Relaxed structures from a DFT study of Si on C's site at the 90° Shockley partial in C (Fd-3m)

They can include metastable forms and reference structures, such as a clean host or a free molecule. Learned potentials proposed many of the starting structures, and made any amorphous part.

The defect in the dipole's cell (C575Si), relaxed in r2SCAN:
576
Lattice="12.3639 -12.4029 0.0097 13.8274 12.4029 -0.0127 0 0 10.0687" pbc="T T T"
C 12.931 -10.57 0.014
C 14.34 -10.037 0.017
C 9.914 -8.521 0.007
C 14.279 -8.492 0.012
C 11.365 -7.991 0.011
C 15.702 -7.961 0.009
C 11.342 -6.437 0.009
C 15.689 -6.435 0.007
C 12.8 -5.924 0.009
C 12.82 -4.378 0.008
C 17.146 -4.411 0.007
C 14.285 -3.873 0.006
C 18.593 -3.927 0.018
C 5.399 -3.843 0.003
C 9.899 -3.838 0.005
C 18.628 -2.4 0.026
C 9.961 -2.285 0.007
C 14.353 -2.33 0.004
C 2.361 -1.814 0.015
C 11.478 -1.788 0.006
C 2.197 -0.247 0.032
C 11.629 -0.243 0.016
C 0.71 0.263 0.014
C 4.981 0.318 0.046
C 13.115 0.26 0.003
C 13.252 1.806 0.005
C 4.836 1.893 0.007
C 8.998 1.93 0.018
C 19.203 2.218 0.021
C 14.739 2.312 0
C 10.431 2.377 0.006
C 19.253 3.822 0.015
C 10.486 3.902 0.005
C 14.813 3.858 0.002
C 11.933 4.395 0.003
C 16.297 4.365 0.002
C 7.638 5.947 -0.002
C 11.955 5.926 0.002
C 16.316 5.922 0.001
C 9.08 6.436 0.011
C 13.4 6.439 0
C 17.785 6.446 0.002
C 9.075 7.944 0.024
C 13.384 7.98 -0.002
C 17.766 8.012 -0.002
C 10.502 8.46 -0.003
C 14.821 8.504 -0.002
C 14.758 10.051 -0.003
C 20.073 -1.938 0.113
C 8.776 0.448 0.173
C 20.391 -0.458 0.404
C 7.274 0.459 0.843
C 21.906 -0.444 1.083
C 6.948 1.945 1.139
C 7.662 -3.809 1.234
C 7.674 -2.23 1.203
C 9.265 -1.738 1.249
C 18.07 -0.344 1.233
C 15.291 0.24 1.24
C 24.743 0.236 1.246
C 8.328 2.476 1.248
C 5.482 4.459 1.231
C 10.761 -10.595 1.269
C 12.182 -10.054 1.273
C 12.109 -8.506 1.27
C 16.426 -8.469 1.261
C 9.155 -7.993 1.269
C 13.545 -7.982 1.27
C 9.142 -6.43 1.265
C 13.526 -6.44 1.267
C 17.842 -6.439 1.255
C 19.285 -5.956 1.265
C 6.173 -5.926 1.27
C 10.609 -5.914 1.268
C 14.97 -5.926 1.266
C 19.291 -4.457 1.276
C 10.623 -4.358 1.267
C 14.991 -4.393 1.265
C 6.167 -4.34 1.26
C 20.721 -3.969 1.313
C 12.105 -3.856 1.267
C 16.441 -3.897 1.264
C 16.498 -2.363 1.261
C 3.13 -2.32 1.275
C 12.173 -2.311 1.268
C 17.942 -1.891 1.268
C 22.117 -1.944 1.26
C 4.589 -1.759 1.283
C 13.661 -1.807 1.263
C 13.796 -0.263 1.256
C 4.437 -0.198 1.343
C 9.517 -0.188 1.312
C 2.893 0.293 1.304
C 10.974 0.283 1.283
C 19.741 1.625 1.34
C 11.102 1.832 1.269
C 15.441 1.784 1.254
C 2.717 1.855 1.269
Si 21.478 2.173 1.263
C 12.565 2.329 1.265
C 16.963 2.277 1.256
C 4.103 2.404 1.259
C 17.023 3.836 1.26
C 12.635 3.871 1.262
C 8.347 3.96 1.258
C 21.48 3.967 1.258
C 18.519 4.344 1.273
C 9.785 4.425 1.262
C 14.101 4.379 1.261
C 9.8 5.936 1.267
C 14.124 5.924 1.26
C 18.528 5.93 1.264
C 11.237 6.439 1.262
C 15.584 6.441 1.259
C 11.224 7.964 1.261
C 15.565 7.994 1.258
C 12.65 8.489 1.257
C 17.019 8.529 1.258
C 12.594 10.027 1.251
C 14.004 10.564 1.254
C 13.857 12.134 1.254
C 20.718 -2.473 1.35
C 19.494 0.122 1.461
C 7.372 -0.157 2.317
C 6.207 2.471 2.435
C 12.934 -10.569 2.533
C 14.342 -10.035 2.534
C 9.911 -8.523 2.532
C 14.279 -8.494 2.529
C 11.364 -7.993 2.529
C 15.702 -7.968 2.525
C 6.908 -6.44 2.541
C 11.342 -6.438 2.527
C 15.687 -6.442 2.523
C 8.393 -5.913 2.524
C 12.8 -5.924 2.526
C 17.123 -5.939 2.518
C 12.82 -4.379 2.525
C 17.136 -4.43 2.523
C 8.396 -4.333 2.513
C 18.575 -3.965 2.528
C 14.284 -3.874 2.523
C 5.431 -3.813 2.524
C 9.893 -3.832 2.526
C 18.591 -2.482 2.537
C 22.827 -2.408 2.527
C 9.945 -2.275 2.531
C 14.352 -2.332 2.521
C 5.389 -2.217 2.515
C 2.352 -1.817 2.529
C 11.472 -1.784 2.532
C 15.814 -1.837 2.517
C 7.021 -1.695 2.451
C 15.937 -0.288 2.505
C 24.052 -0.308 2.489
C 2.191 -0.246 2.538
C 11.623 -0.242 2.546
C 17.389 0.181 2.479
C 22.534 0.177 2.48
C 0.715 0.263 2.522
C 13.118 0.261 2.53
C 13.255 1.806 2.523
C 4.811 1.943 2.526
C 8.967 1.879 2.517
C 14.743 2.311 2.519
C 23.839 2.315 2.54
C 10.416 2.354 2.524
C 10.478 3.891 2.521
C 14.815 3.859 2.519
C 6.203 3.967 2.472
C 11.929 4.388 2.52
C 16.3 4.365 2.519
C 20.745 4.392 2.536
C 7.633 4.455 2.509
C 11.952 5.922 2.519
C 16.319 5.926 2.518
C 7.639 5.954 2.52
C 9.082 6.436 2.53
C 13.399 6.437 2.518
C 17.793 6.452 2.52
C 9.078 7.941 2.545
C 13.382 7.978 2.516
C 17.776 8.029 2.515
C 10.5 8.466 2.524
C 14.819 8.503 2.515
C 14.754 10.049 2.513
C 11.856 10.539 2.509
C 19.973 -1.95 2.647
C 8.824 0.319 2.553
C 17.628 1.739 2.552
C 22.446 1.71 2.641
C 19.188 2.22 2.595
C 19.248 3.818 2.55
C 5.031 0.446 2.697
C 19.638 -0.468 2.942
C 6.522 0.455 3.376
C 18.138 -0.454 3.615
C 21.95 -0.337 3.749
C 6.851 1.934 3.67
C 10.775 -10.587 3.796
C 12.19 -10.053 3.797
C 12.112 -8.505 3.789
C 16.425 -8.464 3.788
C 9.161 -8.006 3.789
C 13.546 -7.982 3.788
C 9.137 -6.438 3.783
C 13.526 -6.44 3.785
C 17.844 -6.439 3.774
C 19.285 -5.95 3.787
C 6.173 -5.924 3.791
C 10.607 -5.919 3.784
C 14.969 -5.928 3.783
C 10.622 -4.362 3.783
C 14.989 -4.397 3.783
C 19.291 -4.448 3.796
C 6.166 -4.342 3.783
C 20.725 -3.961 3.819
C 12.106 -3.859 3.783
C 16.435 -3.905 3.781
C 7.657 -3.81 3.771
C 16.487 -2.381 3.78
C 3.12 -2.329 3.781
C 12.175 -2.314 3.785
C 7.667 -2.226 3.752
C 17.92 -1.936 3.769
C 22.091 -1.903 3.783
C 4.557 -1.76 3.779
C 13.664 -1.808 3.781
C 9.226 -1.738 3.809
C 13.799 -0.262 3.784
C 4.288 -0.191 3.84
C 15.283 0.241 3.771
C 24.747 0.242 3.758
C 2.844 0.287 3.806
C 10.925 0.29 3.818
C 11.092 1.832 3.788
C 15.432 1.787 3.784
C 2.712 1.859 3.787
C 12.563 2.327 3.781
C 16.941 2.285 3.785
C 21.601 2.284 3.832
C 4.103 2.42 3.786
C 8.292 2.395 3.758
C 17.018 3.842 3.782
C 8.33 3.923 3.767
C 12.635 3.87 3.779
C 21.528 3.855 3.786
C 18.517 4.35 3.793
C 9.776 4.407 3.778
C 14.101 4.378 3.778
C 5.485 4.455 3.752
C 9.794 5.926 3.784
C 14.124 5.923 3.776
C 18.527 5.931 3.783
C 11.235 6.432 3.778
C 15.584 6.439 3.776
C 11.224 7.957 3.776
C 15.564 7.991 3.773
C 12.65 8.488 3.774
C 17.015 8.524 3.773
C 12.594 10.03 3.77
C 14.007 10.565 3.771
C 13.865 12.135 3.763
C 20.715 -2.457 3.853
C 9.371 -0.193 3.858
C 20.123 1.715 3.863
C 20.494 0.171 3.984
C 6.429 -0.176 4.83
C 9.914 -8.522 5.049
C 14.281 -8.492 5.047
C 11.366 -7.991 5.047
C 15.703 -7.96 5.043
C 6.918 -6.457 5.047
C 11.341 -6.438 5.044
C 15.69 -6.434 5.042
C 8.394 -5.923 5.039
C 12.8 -5.924 5.044
C 17.13 -5.929 5.036
C 12.82 -4.379 5.043
C 17.147 -4.411 5.041
C 8.4 -4.345 5.028
C 14.286 -3.873 5.041
C 5.399 -3.842 5.039
C 9.897 -3.84 5.04
C 22.826 -2.427 5.035
C 5.342 -2.288 5.029
C 9.96 -2.286 5.043
C 14.354 -2.33 5.039
C 11.478 -1.789 5.041
C 15.825 -1.835 5.033
C 6.797 -1.721 4.963
C 15.991 -0.292 5.003
C 24.09 -0.29 5.016
C 17.545 0.19 4.963
C 22.64 0.185 4.987
C 13.114 0.26 5.038
C 17.688 1.737 5.013
C 13.251 1.806 5.041
C 4.837 1.893 5.041
C 14.738 2.312 5.038
C 23.817 2.329 5.045
C 10.43 2.377 5.041
C 6.209 2.451 4.967
C 19.265 3.814 5.049
C 10.486 3.902 5.039
C 14.813 3.858 5.038
C 6.199 3.956 5.001
C 7.632 4.444 5.023
C 11.932 4.395 5.037
C 16.298 4.365 5.038
C 20.756 4.354 5.04
C 7.638 5.946 5.032
C 11.955 5.925 5.037
C 16.316 5.922 5.037
C 9.08 6.435 5.045
C 13.4 6.439 5.035
C 17.786 6.445 5.038
C 13.383 7.98 5.033
C 17.766 8.011 5.033
C 10.502 8.459 5.032
C 14.821 8.505 5.033
C 14.758 10.051 5.032
C 11.856 10.539 5.024
C 12.936 -10.568 5.054
C 14.344 -10.036 5.054
C 18.593 -3.927 5.053
C 18.63 -2.399 5.062
C 20.073 -1.938 5.149
C 2.361 -1.814 5.05
C 2.198 -0.247 5.067
C 11.629 -0.244 5.051
C 0.713 0.264 5.051
C 4.982 0.318 5.08
C 22.367 1.763 5.065
C 8.998 1.93 5.052
C 19.254 2.226 5.07
C 9.075 7.944 5.058
C 8.776 0.448 5.208
C 20.401 -0.459 5.442
C 7.274 0.459 5.877
C 21.898 -0.453 6.124
C 7.674 -2.23 6.238
C 6.948 1.945 6.173
C 10.756 -10.587 6.304
C 12.183 -10.051 6.307
C 12.112 -8.504 6.305
C 16.427 -8.469 6.296
C 9.15 -8.024 6.304
C 13.547 -7.981 6.304
C 9.129 -6.447 6.3
C 13.527 -6.439 6.302
C 17.843 -6.439 6.289
C 19.285 -5.957 6.3
C 6.178 -5.935 6.304
C 10.604 -5.924 6.302
C 14.972 -5.924 6.3
C 19.291 -4.458 6.311
C 10.619 -4.364 6.301
C 14.993 -4.391 6.299
C 6.168 -4.343 6.294
C 20.721 -3.971 6.347
C 12.104 -3.859 6.302
C 16.444 -3.894 6.298
C 7.662 -3.81 6.268
C 16.504 -2.357 6.295
C 3.13 -2.32 6.309
C 12.171 -2.313 6.302
C 17.954 -1.882 6.303
C 22.116 -1.949 6.294
C 4.589 -1.758 6.317
C 13.661 -1.808 6.297
C 9.264 -1.738 6.284
C 13.797 -0.264 6.29
C 18.095 -0.322 6.266
C 9.516 -0.189 6.346
C 15.293 0.24 6.274
C 24.743 0.243 6.282
C 2.896 0.293 6.338
C 10.973 0.283 6.317
C 11.101 1.832 6.303
C 15.444 1.783 6.289
C 2.72 1.856 6.303
C 21.541 2.219 6.304
C 12.563 2.329 6.299
C 16.973 2.275 6.29
C 4.105 2.404 6.294
C 8.328 2.476 6.283
C 17.029 3.835 6.294
C 21.493 3.821 6.296
C 12.635 3.871 6.297
C 8.347 3.96 6.292
C 18.527 4.338 6.307
C 9.785 4.425 6.297
C 14.1 4.379 6.295
C 5.483 4.459 6.265
C 9.8 5.935 6.302
C 14.124 5.924 6.294
C 18.532 5.925 6.298
C 11.237 6.438 6.296
C 15.584 6.441 6.293
C 11.225 7.963 6.295
C 15.565 7.994 6.292
C 12.649 8.49 6.291
C 17.019 8.529 6.292
C 12.591 10.03 6.285
C 14.003 10.565 6.288
C 13.858 12.136 6.288
C 20.717 -2.476 6.384
C 4.437 -0.197 6.377
C 19.898 1.694 6.368
C 19.549 0.154 6.501
C 7.371 -0.157 7.351
C 8.396 -4.336 7.545
C 5.389 -2.217 7.548
C 7.021 -1.695 7.485
C 15.943 -0.286 7.536
C 24.041 -0.297 7.513
C 17.401 0.186 7.507
C 22.49 0.191 7.469
C 22.336 1.76 7.516
C 23.807 2.32 7.54
C 6.208 2.471 7.47
C 6.204 3.966 7.507
C 7.633 4.454 7.543
C 13.382 7.978 7.549
C 17.777 8.028 7.548
C 14.819 8.503 7.549
C 14.754 10.049 7.546
C 11.851 10.542 7.54
C 12.938 -10.568 7.562
C 14.345 -10.034 7.566
C 9.91 -8.527 7.559
C 14.281 -8.493 7.562
C 11.364 -7.994 7.561
C 15.703 -7.967 7.559
C 6.917 -6.458 7.56
C 11.34 -6.44 7.56
C 15.688 -6.442 7.558
C 8.392 -5.92 7.554
C 12.8 -5.925 7.56
C 17.124 -5.939 7.552
C 12.82 -4.38 7.559
C 17.137 -4.428 7.557
C 18.576 -3.964 7.561
C 14.285 -3.873 7.557
C 5.431 -3.812 7.556
C 9.892 -3.834 7.56
C 18.594 -2.48 7.571
C 22.826 -2.412 7.558
C 9.944 -2.276 7.564
C 14.353 -2.331 7.554
C 2.353 -1.817 7.562
C 11.471 -1.785 7.566
C 15.817 -1.835 7.55
C 2.193 -0.246 7.571
C 11.622 -0.242 7.58
C 0.718 0.263 7.554
C 8.823 0.319 7.587
C 13.118 0.261 7.564
C 17.65 1.736 7.569
C 13.254 1.806 7.556
C 4.812 1.943 7.56
C 8.966 1.879 7.551
C 19.246 2.23 7.614
C 14.742 2.311 7.55
C 10.416 2.354 7.558
C 19.261 3.814 7.585
C 10.477 3.891 7.556
C 14.816 3.858 7.551
C 11.929 4.388 7.555
C 16.301 4.365 7.551
C 20.756 4.351 7.558
C 11.952 5.922 7.554
C 16.319 5.926 7.55
C 7.639 5.953 7.554
C 9.082 6.435 7.565
C 13.399 6.437 7.552
C 17.794 6.451 7.553
C 9.078 7.94 7.579
C 10.501 8.463 7.557
C 19.975 -1.95 7.68
C 5.031 0.446 7.732
C 19.647 -0.463 7.975
C 6.522 0.455 8.411
C 18.14 -0.452 8.646
C 6.851 1.934 8.705
C 10.774 -10.588 8.805
C 12.19 -10.054 8.813
C 12.111 -8.505 8.819
C 16.425 -8.464 8.823
C 9.161 -8.006 8.818
C 13.546 -7.982 8.821
C 9.137 -6.438 8.814
C 13.526 -6.441 8.819
C 17.844 -6.439 8.809
C 19.285 -5.95 8.822
C 6.173 -5.923 8.814
C 10.607 -5.919 8.817
C 14.969 -5.928 8.817
C 10.622 -4.362 8.816
C 14.989 -4.397 8.817
C 19.291 -4.449 8.83
C 6.166 -4.342 8.809
C 12.106 -3.859 8.817
C 16.435 -3.905 8.815
C 7.657 -3.809 8.802
C 16.488 -2.381 8.813
C 3.12 -2.329 8.815
C 12.176 -2.314 8.818
C 7.667 -2.226 8.785
C 17.921 -1.934 8.801
C 22.09 -1.905 8.807
C 4.557 -1.76 8.813
C 13.664 -1.808 8.814
C 9.225 -1.738 8.843
C 13.8 -0.262 8.815
C 21.947 -0.341 8.76
C 15.284 0.241 8.801
C 24.747 0.241 8.782
C 2.844 0.287 8.84
C 11.092 1.832 8.822
C 15.433 1.787 8.809
C 2.712 1.859 8.82
C 12.563 2.327 8.815
C 16.944 2.285 8.806
C 21.601 2.284 8.786
C 4.103 2.419 8.821
C 8.292 2.395 8.793
C 17.019 3.842 8.812
C 8.33 3.923 8.802
C 12.635 3.87 8.813
C 21.528 3.856 8.81
C 9.776 4.407 8.813
C 14.101 4.378 8.811
C 18.517 4.351 8.824
C 5.485 4.455 8.786
C 9.794 5.926 8.818
C 14.124 5.923 8.81
C 18.527 5.932 8.813
C 11.235 6.432 8.812
C 15.584 6.439 8.809
C 11.225 7.957 8.81
C 15.564 7.991 8.807
C 12.65 8.488 8.806
C 17.015 8.524 8.806
C 12.595 10.029 8.801
C 14.008 10.564 8.802
C 13.865 12.134 8.791
C 20.725 -3.962 8.853
C 20.715 -2.459 8.885
C 4.288 -0.191 8.874
C 9.371 -0.193 8.892
C 10.925 0.29 8.852
C 20.122 1.718 8.883
C 20.495 0.17 9.02
C 6.429 -0.176 9.865
C 22.47 1.698 9.946
C 6.796 -1.722 9.996
C 15.987 -0.293 10.034
C 24.101 -0.307 10.038
C 17.534 0.185 9.995
C 22.665 0.158 9.977
C 17.668 1.738 10.032
C 23.847 2.32 10.045
C 6.209 2.451 10.002
C 6.199 3.956 10.035
C 6.908 -6.436 10.065
C 8.395 -5.915 10.069
C 17.13 -5.929 10.07
C 8.401 -4.342 10.06
C 22.826 -2.424 10.067
C 5.341 -2.289 10.062
C 15.823 -1.837 10.065
C 7.632 4.444 10.058
C 20.745 4.4 10.061
C 11.861 10.533 10.055
